Compound  Symmetry  Functional  Result
monoclinic Ba5Bi2O2  #12  HSE06  theoretical VBM–CBM gap 1.4 eV
orthorhombic Cu(H2PO2)2  #61  r²SCAN+rVV10  formation enthalpy -1.0 eV atom⁻¹